SiClI* dissociation to SiI* + Cl* over the hexagonal MoSi<sub>2</sub>(10-11) surface with Si termination by r2SCAN+rVV10//rev-vdW-DF2 (remark: the same calculation in rev-vdW-DF2 missed its lab check; the surface itself rearranges) → activation barrier from the adsorbed reactant 0.36 eV
reaction Ir(MeCp)(chd)* → Ir(cyclo[CH2CHCHCHCHCH])(MeCp)* + H* on Ir(111) precovered with 1.2 (MeCp) per nm², 1.61 nm² cell, chd: 1,3-cyclohexadiene by r2SCAN+rVV10//rev-vdW-DF2 (remark: the same calculation in rev-vdW-DF2 missed its lab check on clean surfaces' barriers) → activation barrier from the adsorbed reactant 0.40 eV
the reaction Si(CH3)3(N(C(CH3)(NCH3))(CH3))* → Si(CH3)2(N(C(CH3)(NCH3))(CH3))* + CH3* on Ru(0001) by RPBE//rev-vdW-DF2 (remark: the reactant is unbound in this method, so this means little) → activation barrier from the adsorbed reactant 0.82 eV
Al(CH<sub>3</sub>)<sub>2</sub>ClF(ads) → Al(CH<sub>3</sub>)ClF(ads) + CH<sub>3</sub>(ads) on Al<sub>3</sub>Ta(110) with Al termination by optB88-vdW//rev-vdW-DF2 (remark: the same calculation in rev-vdW-DF2 missed its lab check) → activation barrier from the adsorbed reactant 0.95 eV
the reaction Ni(iPr-amd)2* → Ni(CH3CH(CH3)NC(CH3)NC(CH3)CH3)(iPr-amd)* + H* on Ni-terminated δ-Ni2Si(100) (axes b < a < c), iPr-amd: N,N'-diisopropylacetamidinate by RPBE//rev-vdW-DF2 (remark: the barrier may be too low, as DFT didn't follow the whole path; the reactant is unbound in this method, so this means little) → activation barrier from the adsorbed reactant 1.11 eV
dissociation step *CH<sub>3</sub>NH → *CH<sub>3</sub> + *NH on the (111) facet of Mo by r2SCAN+rVV10//rev-vdW-DF2 (remark: the same calculation in rev-vdW-DF2 missed its lab check) → activation barrier from the adsorbed reactant 1.65 eV
the reaction cyclo[CH(SiI3)CHCHCHCH]* → cyclo[CH(SiI2)CHCHCHCH]* + I* on Si-terminated NiSi2(111) by optB88-vdW//rev-vdW-DF2 (remark: the same calculation in rev-vdW-DF2 missed its lab check) → activation barrier from the adsorbed reactant 0.67 eV, energy of the transition state relative to the gas-phase reactant -1.13 eV
dissociation step *CHC(C)NCHC → *CCHNCC + *CH on the (111) facet of Ni by r2SCAN+rVV10//rev-vdW-DF2 (remark: the same calculation in rev-vdW-DF2 missed its lab check) → activation barrier from the adsorbed reactant 0.71 eV